Calculated properties

formula & symmetry & case & theory & electronic DOS in a window of about ±0.2 eV centered on the Fermi energy [states/eV per atom] & ⟨v$_F$⟩ [10⁵ m/s] \\
\hline
rhombohedral Cd$_2$BiBr & R$\bar{3}$m & at p = 2 GPa & LDA+SOC & 0.413 & 5.006 \\